1. pristine Ru(0001), Cl atom (in Cl3W; bonded to W, and to 2 Ru of the surface) of the adsorbed product of the step WCl4* → WCl3* + Cl* (earlier: WCl5 dissociates at its bond to Cl), coverage 0.99 per nm²: r2SCAN on r2SCAN+rVV10 geometries (remark: the product may have lower forms) initial-state Bader charge of Cl (no core hole) -0.50 e, Bader charge of Cl with the core hole (hole charge included) -0.05 e, screening electrons gained by the adsorbate with the core hole (Bader count, which overstates charge transfer) 0.72